Relaxed structures from a DFT study of a C vacancy near the interface of nitrided SiO2 on the polar faces of 4H-SiC

They can include metastable forms and reference structures, such as a clean host or a free molecule. Learned potentials proposed many of the starting structures, and made any amorphous part.

A periodic cell (C82H3N13O62Si122, charge +4), relaxed in r2SCAN:
282
Lattice="11.0972 0 0 -0.4268 11.089 0 -0.4669 -0.38 26.8402" pbc="T T T"
Si 5.045 7.863 0.314
C 7.975 0.695 0.539
C 6.37 6.476 0.614
C 3.232 7.267 0.572
C 2.018 2.052 0.701
C 0.187 7.949 0.673
C 10.124 2.941 0.782
N 5.397 9.511 0.773
N 4.996 1.349 0.921
C 1.21 5.058 0.863
N 8.371 8.784 0.868
N 2.444 10.24 0.925
N 10.537 10.969 0.891
N 7.078 3.603 0.979
N 4.186 4.274 0.953
N 9.234 5.823 1.003
Si 7.108 9.994 1.218
Si 1.566 0.324 1.337
Si 9.721 1.136 1.287
Si 6.673 1.892 1.337
Si 3.746 2.57 1.334
Si 1.992 8.547 1.294
Si 10.046 9.293 1.281
Si 4.12 10.732 1.325
Si 0.757 3.328 1.409
Si 8.77 4.128 1.413
Si 5.825 4.777 1.397
Si 2.948 5.508 1.389
Si -0.17 6.247 1.447
Si 8.039 7.08 1.356
C 1.579 0.369 3.235
C 9.672 1.127 3.201
C 6.7 1.861 3.235
C 3.714 2.583 3.241
C 7.926 7.057 3.245
C 2.022 8.473 3.205
C 10.121 9.233 3.2
C 7.088 10.009 3.162
C 4.164 10.687 3.223
C 0.745 3.335 3.282
C 8.823 4.087 3.288
C 5.844 4.874 3.275
C 2.897 5.593 3.27
C -0.135 6.287 3.305
Si 8.834 10.482 3.833
Si 6.271 0.147 3.872
Si 3.282 0.856 3.875
Si 0.296 1.601 3.871
Si 8.402 2.352 3.878
Si 5.415 3.095 3.885
Si 2.454 3.822 3.897
Si 10.54 4.557 3.91
Si 7.553 5.324 3.909
Si 1.576 6.782 3.898
Si 9.675 7.541 3.89
Si 6.718 8.309 3.909
Si 3.69 9.013 3.915
Si 0.725 9.738 3.862
Si 4.567 6.04 3.961
C 8.826 10.476 5.741
C 6.27 0.138 5.774
C 3.291 0.869 5.773
C 0.298 1.602 5.766
C 8.408 2.349 5.775
C 5.429 3.1 5.776
C 2.446 3.836 5.783
C 10.544 4.566 5.792
C 7.552 5.323 5.792
C 4.575 6.065 5.813
C 1.581 6.788 5.789
C 9.675 7.533 5.779
C 6.687 8.282 5.783
C 3.705 9.002 5.791
C 0.724 9.73 5.762
Si 1.578 0.368 6.387
Si 9.687 1.108 6.381
Si 6.706 1.862 6.406
Si 3.724 2.601 6.399
Si 0.731 3.331 6.394
Si 8.832 4.079 6.397
Si 5.859 4.817 6.424
Si 2.858 5.56 6.417
Si -0.137 6.298 6.4
Si 7.979 7.039 6.42
Si 4.989 7.785 6.439
Si 1.992 8.506 6.424
Si 10.11 9.255 6.398
Si 7.125 10.01 6.407
Si 4.141 10.738 6.415
C 1.581 0.365 8.273
C 9.685 1.103 8.265
C 6.701 1.865 8.3
C 3.729 2.605 8.284
C 0.733 3.338 8.281
C 8.823 4.09 8.274
C 5.846 4.823 8.31
C 2.873 5.563 8.293
C -0.139 6.31 8.281
C 7.976 7.045 8.31
C 4.988 7.779 8.319
C 2 8.511 8.32
C 10.114 9.26 8.296
C 7.121 9.996 8.299
C 4.136 10.729 8.31
Si -0.119 -0.109 8.932
Si 7.986 0.629 8.934
Si 4.997 1.365 8.941
Si 2.033 2.077 8.887
Si 10.093 2.834 8.863
Si 7.133 3.59 8.938
Si 4.145 4.325 8.95
Si 1.161 5.094 8.89
Si 9.267 5.802 8.935
Si 8.412 8.771 8.941
Si 6.273 6.544 8.952
Si 3.284 7.277 8.963
Si 0.287 8.019 8.953
Si 5.42 9.496 8.954
Si 2.428 10.234 8.957
C 10.078 2.84 10.714
C -0.114 -0.093 10.838
C 7.981 0.638 10.831
C 4.986 1.372 10.834
C 2.043 2.069 10.754
C 7.134 3.603 10.831
C 1.158 5.114 10.751
C 9.266 5.806 10.835
C 6.27 6.55 10.844
C 8.409 8.786 10.834
C 4.143 4.334 10.857
C 3.274 7.274 10.866
C 0.271 8.021 10.86
C 5.408 9.489 10.851
C 2.417 10.235 10.865
Si 0.714 3.352 11.161
Si 1.577 0.403 11.524
Si 9.698 1.155 11.452
Si 6.689 1.886 11.46
Si 3.694 2.613 11.483
Si 8.855 4.076 11.454
Si 5.855 4.832 11.498
Si 2.831 5.549 11.507
Si -0.133 6.286 11.507
Si 7.981 7.059 11.454
Si 4.975 7.76 11.514
Si 1.97 8.505 11.503
Si 10.107 9.291 11.493
Si 7.109 10.01 11.475
Si 4.128 10.739 11.481
C 0.743 3.317 12.885
C 9.724 1.171 13.345
C 6.684 1.887 13.32
C 7.999 7.062 13.31
C 3.691 2.617 13.38
C 8.907 4.048 13.364
C 5.908 4.834 13.403
C 2.824 5.503 13.435
C 4.969 7.724 13.425
C 1.968 8.485 13.376
C 10.112 9.318 13.393
C 7.107 10.011 13.354
C 4.137 10.717 13.362
C 1.591 0.415 13.498
C -0.124 6.248 13.45
Si 0.348 1.844 13.928
Si 2.203 3.745 13.924
Si -0.377 4.39 13.94
Si 6.249 0.17 13.983
Si 3.327 0.897 14.04
Si 8.399 2.367 13.958
Si 5.417 3.139 14.03
Si 7.661 5.341 13.951
Si 9.67 7.596 13.986
Si 6.694 8.27 14.003
Si 3.676 8.993 13.954
Si 8.795 10.56 13.977
Si 4.543 5.97 14.088
Si 1.561 6.746 14.118
Si 0.711 9.748 14.105
C 0.726 3.305 15.216
H 6.705 8.261 15.481
O 8.389 2.198 15.586
O 7.962 5.457 15.551
O 3.486 8.957 15.567
O 8.548 10.75 15.6
N 6.299 0.422 15.712
O 3.635 0.977 15.65
O 4.533 5.677 15.71
N 9.503 7.789 15.683
N 5.372 3.111 15.773
N 0.739 9.433 15.833
N 1.643 6.809 15.875
Si 7.921 0.764 16.239
Si 5.052 1.472 16.333
H 0.706 3.28 16.304
Si 2.142 8.453 16.334
Si 8.994 6.327 16.457
O 10.373 5.453 16.684
Si -0.626 8.789 16.728
Si 5.008 4.506 16.771
Si 0.619 6.26 17.198
O 6.131 5.199 17.707
O 0.037 7.691 17.731
O 7.908 0.887 17.809
O 8.234 6.786 17.769
O 2.609 8.435 17.849
O 9.756 9.709 17.836
O 4.902 1.522 17.938
O 3.918 3.935 17.857
Si 6.877 6.368 18.539
O 1.173 5.658 18.61
O 5.97 7.697 18.704
O 0.302 0.648 18.847
Si 4.002 2.599 18.795
O 2.526 2.003 19.025
Si 10.019 10.478 19.236
Si 7.628 0.396 19.323
Si 2.49 8.864 19.394
O 2.1 10.43 19.402
O 6.03 10.357 19.357
Si 1.735 0.741 19.607
O 9.014 -0.235 19.812
Si 5.55 8.849 19.768
O 7.437 5.806 19.935
Si 0.695 6.384 20.026
O 3.964 8.77 20.034
O 10.157 6.224 20.119
O 1.445 7.838 20.105
O 7.424 1.743 20.187
O 4.672 2.824 20.238
O -0.372 9.784 20.559
Si 8.814 5.527 20.737
O 8.94 3.908 20.876
O 1.417 0.839 21.21
O 6.261 8.46 21.167
Si 7.951 2.723 21.377
O 1.217 5.65 21.384
Si 5.159 2.592 21.755
Si 0.207 10.636 21.834
O 6.572 3.361 21.982
O 5.422 1.037 22.159
O 8.558 6.154 22.201
O 7.537 10.536 22.16
O 8.731 1.881 22.529
Si 6.636 9.256 22.502
O 10.525 -0.019 22.794
O 4.004 3.095 22.763
O 1.261 9.853 22.804
Si 8.99 0.356 23.007
Si 1.338 5.758 22.973
O 5.32 9.766 23.303
Si 7.73 6.695 23.441
O 2.54 6.817 23.408
Si 5.279 0.208 23.538
O 1.81 4.335 23.542
O 7.465 8.272 23.45
O 6.249 5.975 23.569
O -0.002 6.208 23.761
O 3.723 0.176 23.905
Si 3.165 3.62 24.011
Si 2.023 10.329 24.15
O 8.637 0.033 24.579
O 6.128 0.865 24.781
O 4.16 4.698 24.753
Si 5.333 5.763 24.844
O 8.605 6.461 24.759
Si 2.853 7.456 24.826
O 2.556 9.004 24.935
O 1.502 0.097 25.135
O 2.65 2.513 25.072
Si 10.123 6.059 25.057
O -0.065 2.139 25.195
O 4.513 7.242 25.343
O 8.248 2.394 25.355
O 10.022 4.476 25.442
Si 7.595 0.88 25.488
Si 1.412 1.63 25.656
Si 9.732 2.918 25.789
O 6.291 5.616 26.128
O 2.221 6.613 26.06
O -0.391 7.188 26.112
H 0.779 4.68 26.612

A periodic cell (C82H3N13O62Si122, charge +2), relaxed in HSE06:
282
Lattice="11.0972 0 0 -0.4268 11.089 0 -0.4669 -0.38 26.8402" pbc="T T T"
Si 5.044 7.865 0.352
C 7.983 0.694 0.556
C 6.371 6.476 0.63
C 3.231 7.269 0.59
C 2.028 2.056 0.72
C 0.185 7.946 0.688
C 10.128 2.942 0.809
N 5.4 9.511 0.799
N 5.002 1.349 0.946
C 1.212 5.06 0.887
N 8.373 8.784 0.894
N 2.448 10.239 0.947
N 10.542 10.968 0.914
N 7.082 3.604 1.002
N 4.19 4.275 0.978
N 9.234 5.823 1.028
Si 9.727 1.134 1.319
Si 1.99 8.546 1.325
Si 10.049 9.292 1.314
Si 7.112 9.993 1.253
Si 1.57 0.324 1.366
Si 6.678 1.893 1.368
Si 3.754 2.571 1.371
Si 0.762 3.329 1.438
Si 8.771 4.13 1.448
Si 5.829 4.776 1.43
Si 2.951 5.509 1.42
Si 8.04 7.08 1.389
Si 4.123 10.733 1.36
Si -0.171 6.247 1.478
C 9.676 1.128 3.219
C 2.025 8.474 3.224
C 10.124 9.233 3.218
C 7.091 10.011 3.18
C 4.167 10.686 3.244
C 1.583 0.37 3.252
C 6.705 1.861 3.253
C 3.718 2.584 3.262
C 0.749 3.335 3.301
C 8.825 4.088 3.309
C 5.847 4.877 3.295
C 2.901 5.595 3.289
C -0.134 6.289 3.325
C 7.925 7.059 3.265
Si 6.274 0.148 3.9
Si 3.286 0.857 3.902
Si 0.299 1.601 3.897
Si 8.405 2.352 3.906
Si 5.42 3.096 3.911
Si 2.457 3.823 3.924
Si 10.543 4.558 3.937
Si 7.555 5.326 3.937
Si 1.578 6.782 3.925
Si 9.677 7.542 3.917
Si 6.723 8.312 3.938
Si 3.69 9.014 3.942
Si 0.728 9.738 3.887
Si 8.838 10.483 3.86
Si 4.569 6.038 3.989
C 6.272 0.139 5.786
C 3.293 0.869 5.785
C 0.3 1.603 5.778
C 8.411 2.35 5.787
C 5.432 3.101 5.788
C 2.448 3.837 5.796
C 10.546 4.567 5.805
C 7.553 5.326 5.806
C 4.577 6.067 5.827
C 1.582 6.789 5.802
C 9.676 7.535 5.792
C 6.688 8.284 5.797
C 3.707 9.002 5.803
C 0.726 9.73 5.772
C 8.828 10.477 5.753
Si 1.58 0.368 6.408
Si 9.689 1.11 6.403
Si 6.708 1.865 6.429
Si 3.728 2.602 6.42
Si 0.733 3.333 6.417
Si 8.833 4.081 6.418
Si 5.86 4.818 6.447
Si 2.859 5.561 6.439
Si -0.137 6.3 6.421
Si 7.981 7.04 6.443
Si 1.992 8.506 6.447
Si 10.111 9.256 6.42
Si 7.127 10.013 6.43
Si 4.143 10.74 6.438
Si 4.99 7.787 6.463
C 1.584 0.364 8.277
C 9.688 1.103 8.271
C 6.704 1.865 8.306
C 3.732 2.604 8.287
C 0.736 3.337 8.287
C 8.825 4.09 8.28
C 5.847 4.823 8.318
C 2.875 5.564 8.3
C -0.137 6.311 8.286
C 7.978 7.046 8.318
C 4.99 7.779 8.326
C 2.002 8.511 8.327
C 10.117 9.261 8.303
C 7.124 9.997 8.306
C 4.138 10.729 8.316
Si -0.118 -0.104 8.941
Si 7.986 0.634 8.944
Si 4.996 1.37 8.95
Si 2.033 2.079 8.892
Si 10.091 2.838 8.87
Si 7.131 3.593 8.948
Si 1.158 5.096 8.898
Si 9.267 5.804 8.944
Si 4.141 4.326 8.96
Si 6.272 6.546 8.963
Si 3.282 7.279 8.974
Si 0.286 8.022 8.963
Si 8.412 8.775 8.95
Si 5.419 9.5 8.964
Si 2.426 10.238 8.966
C 2.045 2.069 10.744
C 10.084 2.837 10.711
C 1.163 5.111 10.749
C -0.11 -0.094 10.837
C 7.987 0.637 10.831
C 4.991 1.37 10.834
C 7.137 3.6 10.831
C 9.271 5.803 10.835
C 6.274 6.547 10.844
C 8.413 8.783 10.833
C 4.146 4.331 10.857
C 3.278 7.272 10.866
C 0.276 8.02 10.86
C 5.412 9.487 10.851
C 2.422 10.232 10.865
Si 0.731 3.336 11.146
Si 9.709 1.147 11.441
Si 6.698 1.876 11.447
Si 8.866 4.066 11.444
Si 7.99 7.051 11.443
Si 1.588 0.398 11.51
Si 3.702 2.603 11.469
Si 5.864 4.823 11.488
Si 2.842 5.542 11.498
Si -0.122 6.278 11.497
Si 4.985 7.753 11.503
Si 1.982 8.498 11.493
Si 10.117 9.285 11.482
Si 7.118 10.004 11.462
Si 4.138 10.73 11.469
C 0.733 3.332 12.867
C 9.726 1.175 13.333
C 6.682 1.889 13.31
C 7.999 7.064 13.3
C 7.108 10.014 13.341
C 3.686 2.617 13.37
C 8.903 4.053 13.354
C 5.905 4.835 13.395
C 2.822 5.505 13.426
C -0.128 6.255 13.441
C 4.968 7.724 13.415
C 1.967 8.488 13.369
C 10.111 9.319 13.384
C 4.136 10.717 13.351
C 1.59 0.421 13.487
Si 6.254 0.166 13.95
Si 0.357 1.844 13.892
Si 8.406 2.362 13.926
Si 2.208 3.739 13.885
Si -0.373 4.385 13.898
Si 7.666 5.336 13.924
Si 3.683 8.987 13.928
Si 8.801 10.56 13.948
Si 3.333 0.893 14.006
Si 5.419 3.131 13.994
Si 9.679 7.588 13.957
Si 6.699 8.268 13.972
Si 4.549 5.963 14.057
Si 1.567 6.737 14.083
Si 0.718 9.748 14.068
C 0.733 3.302 15.18
O 7.967 5.461 15.533
H 6.713 8.263 15.451
O 3.488 8.946 15.547
O 3.638 0.974 15.626
O 8.388 2.198 15.562
O 8.546 10.748 15.579
N 6.3 0.42 15.689
O 4.54 5.674 15.693
N 9.513 7.785 15.666
N 5.368 3.109 15.752
N 0.741 9.434 15.809
N 1.636 6.805 15.858
Si 7.92 0.766 16.192
Si 5.053 1.471 16.291
H 0.716 3.273 16.267
Si 2.135 8.447 16.285
Si 8.999 6.328 16.426
Si 5.011 4.5 16.733
O 10.369 5.453 16.692
Si -0.611 8.783 16.692
Si 0.616 6.267 17.169
O 6.125 5.192 17.697
O 8.234 6.779 17.745
O 0.037 7.692 17.72
O 7.914 0.885 17.772
O 2.592 8.448 17.813
O 9.794 9.711 17.82
O 4.898 1.516 17.906
O 3.937 3.936 17.853
Si 6.882 6.359 18.506
O 1.163 5.669 18.601
O 5.977 7.687 18.702
Si 4.009 2.589 18.759
O 0.292 0.67 18.852
O 2.526 2.006 19.002
Si 10.025 10.482 19.212
Si 7.634 0.386 19.27
Si 2.482 8.871 19.348
O 6.036 10.351 19.325
O 2.086 10.435 19.391
Si 1.734 0.751 19.586
Si 5.544 8.851 19.736
O 9.01 -0.255 19.776
O 7.444 5.81 19.913
Si 0.692 6.402 20.003
O 3.957 8.781 19.989
O 10.157 6.225 20.131
O 1.443 7.855 20.084
O 7.43 1.72 20.161
O 4.654 2.78 20.227
O -0.374 9.814 20.56
Si 8.811 5.515 20.714
O 8.936 3.893 20.835
O 1.431 0.859 21.193
O 6.229 8.485 21.156
Si 7.947 2.71 21.337
O 1.215 5.698 21.385
Si 5.159 2.58 21.735
Si 0.211 10.669 21.823
O 6.57 3.355 21.935
O 5.436 1.038 22.179
O 8.544 6.098 22.197
O 7.57 10.523 22.152
O 8.712 1.883 22.51
Si 6.65 9.258 22.484
O 10.535 0.027 22.785
O 4.025 3.094 22.764
O 1.258 9.893 22.808
Si 8.993 0.368 22.999
Si 1.344 5.77 22.97
O 5.362 9.777 23.321
Si 7.738 6.677 23.431
O 2.539 6.819 23.435
O 7.485 8.253 23.401
O 1.832 4.337 23.499
Si 5.303 0.21 23.555
O 6.254 5.979 23.597
O 0.013 6.193 23.789
O 3.748 0.162 23.917
Si 3.175 3.627 23.999
Si 2.028 10.344 24.154
O 8.637 0.044 24.569
O 4.16 4.709 24.744
O 8.622 6.468 24.747
O 6.143 0.867 24.8
Si 5.328 5.777 24.865
Si 2.852 7.462 24.85
O 2.541 9.008 24.928
O 1.522 0.121 25.141
O 2.648 2.533 25.065
Si 10.13 6.06 25.08
O -0.05 2.158 25.225
O 8.268 2.387 25.375
O 4.506 7.248 25.364
Si 7.611 0.878 25.51
O 10.017 4.481 25.469
Si 1.426 1.647 25.679
Si 9.742 2.922 25.825
O 2.227 6.635 26.091
O -0.398 7.185 26.139
O 6.273 5.626 26.153
H 0.779 4.682 26.638

A periodic cell (C82H3N13O62Si122, charge +1, net moment 1 μB), relaxed in HSE06:
282
Lattice="11.0972 0 0 -0.4268 11.089 0 -0.4669 -0.38 26.8402" pbc="T T T"
Si 5.175 7.814 0.396
C 3.319 7.278 0.454
C 8.019 0.649 0.577
C 0.223 7.9 0.633
C 2.066 2.051 0.714
N 5.446 9.509 0.844
C 10.154 2.888 0.855
C 1.246 5.037 0.86
N 8.405 8.751 0.922
N 2.493 10.228 0.927
N 10.581 10.937 0.913
N 5.044 1.334 0.951
N 7.128 3.583 1.006
N 4.24 4.252 0.978
N 9.259 5.804 1.078
C 6.334 6.529 1.072
Si 2.056 8.515 1.24
Si 1.617 0.305 1.345
Si 9.761 1.091 1.339
Si 3.005 5.516 1.34
Si 10.087 9.251 1.29
Si 7.136 9.96 1.274
Si 6.718 1.868 1.369
Si 3.8 2.558 1.366
Si 0.8 3.31 1.435
Si 5.875 4.757 1.433
Si 8.068 7.054 1.445
Si 4.179 10.703 1.352
Si 8.806 4.105 1.47
Si -0.131 6.224 1.466
C 1.628 0.352 3.24
C 9.719 1.092 3.236
C 2.958 5.59 3.244
C 2.082 8.446 3.177
C 10.179 9.201 3.208
C 7.139 9.979 3.204
C 4.206 10.671 3.247
C 6.751 1.833 3.26
C 3.763 2.562 3.262
C 0.796 3.318 3.299
C 8.87 4.06 3.33
C 5.896 4.827 3.321
C -0.079 6.266 3.32
C 7.999 7.038 3.327
Si 6.317 0.12 3.901
Si 3.329 0.836 3.895
Si 0.346 1.578 3.89
Si 8.449 2.322 3.912
Si 5.464 3.065 3.918
Si 2.509 3.815 3.901
Si 10.591 4.538 3.934
Si 1.635 6.764 3.897
Si 9.737 7.517 3.929
Si 3.741 8.989 3.923
Si 0.783 9.712 3.859
Si 8.885 10.446 3.863
Si 7.601 5.3 3.953
Si 4.624 6.016 3.973
Si 6.766 8.28 3.952
C 6.314 0.116 5.792
C 3.333 0.85 5.783
C 0.343 1.582 5.777
C 8.451 2.325 5.796
C 5.473 3.073 5.798
C 2.492 3.822 5.784
C 10.589 4.547 5.806
C 7.595 5.301 5.822
C 4.618 6.044 5.821
C 1.629 6.77 5.787
C 9.728 7.514 5.804
C 6.73 8.262 5.813
C 3.748 8.981 5.794
C 0.773 9.708 5.758
C 8.874 10.45 5.761
Si 1.622 0.345 6.399
Si 9.732 1.086 6.401
Si 6.747 1.84 6.431
Si 3.766 2.582 6.414
Si 0.777 3.313 6.407
Si 8.875 4.058 6.419
Si 5.898 4.795 6.444
Si 2.902 5.543 6.429
Si -0.088 6.279 6.417
Si 8.025 7.019 6.444
Si 2.036 8.485 6.434
Si 10.16 9.234 6.419
Si 7.169 9.989 6.432
Si 4.182 10.717 6.43
Si 5.029 7.764 6.457
C 1.62 0.343 8.274
C 9.726 1.083 8.274
C 6.74 1.845 8.312
C 3.766 2.585 8.286
C 0.774 3.317 8.284
C 8.863 4.07 8.283
C 5.881 4.803 8.319
C 2.911 5.545 8.296
C -0.097 6.29 8.286
C 8.016 7.027 8.322
C 5.024 7.76 8.326
C 2.039 8.491 8.322
C 10.156 9.242 8.305
C 7.161 9.979 8.311
C 4.173 10.708 8.315
Si -0.081 -0.123 8.94
Si 8.022 0.615 8.944
Si 5.03 1.35 8.946
Si 2.068 2.059 8.888
Si 10.129 2.818 8.868
Si 7.167 3.574 8.945
Si 1.196 5.076 8.894
Si 9.305 5.785 8.941
Si 8.449 8.757 8.948
Si 4.175 4.308 8.955
Si 6.306 6.528 8.959
Si 3.317 7.261 8.969
Si 0.324 8.003 8.959
Si 5.454 9.481 8.961
Si 2.462 10.217 8.961
C 2.075 2.051 10.744
C 10.115 2.82 10.711
C 1.194 5.093 10.747
C -0.078 -0.111 10.838
C 8.018 0.621 10.833
C 5.021 1.352 10.834
C 7.168 3.584 10.831
C 9.302 5.787 10.834
C 6.303 6.531 10.842
C 8.444 8.767 10.833
C 4.174 4.314 10.855
C 3.306 7.255 10.865
C 0.307 8.003 10.86
C 5.442 9.471 10.851
C 2.452 10.214 10.865
Si 0.761 3.319 11.145
Si 9.74 1.13 11.441
Si 6.728 1.86 11.445
Si 8.896 4.05 11.441
Si 8.019 7.035 11.438
Si 1.618 0.381 11.509
Si 3.731 2.586 11.466
Si 5.892 4.807 11.482
Si 2.87 5.525 11.494
Si -0.092 6.261 11.494
Si 5.012 7.738 11.501
Si 2.011 8.481 11.493
Si 10.146 9.268 11.481
Si 7.148 9.987 11.461
Si 4.167 10.713 11.47
C 0.758 3.317 12.866
C 9.753 1.161 13.334
C 6.708 1.875 13.309
C 8.022 7.048 13.295
C 7.132 10 13.342
C 3.711 2.601 13.368
C 8.928 4.04 13.353
C 5.927 4.821 13.387
C 2.845 5.491 13.423
C -0.105 6.24 13.439
C 4.99 7.712 13.415
C 1.988 8.473 13.372
C 10.133 9.304 13.383
C 4.159 10.7 13.355
C 1.616 0.406 13.49
Si 6.277 0.154 13.95
Si 0.384 1.83 13.892
Si 8.431 2.349 13.924
Si 2.234 3.724 13.883
Si -0.348 4.371 13.897
Si 7.685 5.321 13.918
Si 3.702 8.971 13.936
Si 8.824 10.547 13.95
Si 3.359 0.879 14.009
Si 5.444 3.119 13.991
Si 4.571 5.951 14.049
Si 9.699 7.572 13.954
Si 6.723 8.253 13.969
Si 1.587 6.722 14.086
Si 0.738 9.733 14.07
C 0.76 3.29 15.179
H 6.735 8.249 15.448
O 7.963 5.448 15.528
O 3.665 0.967 15.629
O 8.413 2.189 15.559
O 3.493 8.928 15.555
O 8.565 10.742 15.58
N 6.32 0.414 15.687
N 5.393 3.106 15.748
O 4.555 5.669 15.681
N 9.514 7.772 15.659
N 0.744 9.419 15.811
N 1.643 6.788 15.862
Si 7.939 0.761 16.195
Si 5.079 1.47 16.294
H 0.746 3.261 16.267
Si 2.137 8.431 16.296
Si 8.993 6.318 16.423
Si 5.022 4.499 16.727
O 10.364 5.44 16.673
Si -0.616 8.77 16.691
Si 0.608 6.25 17.168
O 6.119 5.205 17.694
O 8.229 6.771 17.74
O 0.037 7.678 17.711
O 7.912 0.894 17.771
O 3.936 3.935 17.829
O 2.579 8.441 17.825
O 9.76 9.674 17.819
O 4.933 1.533 17.909
Si 6.871 6.376 18.507
O 1.117 5.643 18.604
Si 4.006 2.593 18.747
O 5.98 7.718 18.678
O 0.3 0.635 18.753
O 2.528 1.976 18.907
Si 10.015 10.483 19.189
Si 7.628 0.418 19.28
O 6.035 10.374 19.339
Si 2.466 8.849 19.369
O 2.073 10.418 19.413
Si 1.721 0.746 19.524
Si 5.543 8.864 19.737
O 9.017 -0.212 19.765
O 7.402 5.825 19.919
Si 0.63 6.381 20.005
O 3.955 8.778 19.982
O 7.434 1.768 20.147
O 10.084 6.282 20.102
O 1.437 7.81 20.091
O 4.59 2.803 20.232
O -0.375 9.851 20.545
Si 8.761 5.577 20.754
O 8.912 3.954 20.899
O 1.368 0.946 21.106
O 6.233 8.483 21.144
Si 7.906 2.76 21.348
O 1.056 5.601 21.371
Si 5.109 2.679 21.753
Si 0.193 10.755 21.788
O 6.529 3.447 21.881
O 7.568 10.504 22.131
O 5.444 1.156 22.208
O 8.488 6.235 22.2
O 8.618 1.897 22.53
Si 6.603 9.271 22.484
O 10.508 0.109 22.739
O 3.982 3.224 22.765
O 1.28 10.049 22.757
Si 8.956 0.379 22.984
Si 1.006 5.781 22.965
O 5.295 9.854 23.23
Si 7.666 6.701 23.483
O 1.408 7.266 23.459
O 7.364 8.274 23.468
Si 5.288 0.279 23.551
O 1.978 4.675 23.595
O 6.281 5.886 23.627
O 3.878 7.027 23.642
O -0.42 5.658 23.698
O 3.734 0.314 23.905
Si 3.225 3.792 24.063
Si 2.042 10.451 24.122
O 8.631 0.001 24.549
Si 4.951 6.149 24.465
Si 2.595 7.559 24.485
O 6.145 0.827 24.832
O 8.498 6.497 24.843
O 2.584 9.118 24.849
O 4.302 4.715 24.868
O 2.602 2.661 25.047
O 1.519 0.2 25.119
Si 9.968 5.941 25.119
O -0.051 2.215 25.237
O 8.257 2.306 25.417
Si 7.612 0.803 25.529
Si 1.439 1.716 25.671
O 9.804 4.434 25.671
O 5.226 7.151 25.72
Si 9.706 2.856 25.887
O 2.459 6.724 25.903
O -0.361 7.053 26.084
H 0.782 4.662 26.609
